formula & space group & system & method & remark & result \\
\hline
Cs$_{2}$KIrO$_{6}$ & Fm$\bar{3}$m & Cl on the O site (ClO), 1 in every 24 substituted & MS1 & doubtful: it includes the strain energy of another functional's geometry & substitution energy E$_{sub}$ -0.66 eV \\
Zr3CoSi3 & C2/m & Ta substituting for Zr (7-fold site), 1 in 18 & LDA & - & density of states within about 0.4 eV of the Fermi energy 0.556 states/eV per atom \\